AgFeRh4Al2 (P4/mmm, #123) by r2SCAN+SOC → calculated band gap 0.00 eV
In2Ga2Te3Se3 (Cm, #8) by rev-vdW-DF2 → calculated band gap 0.16 eV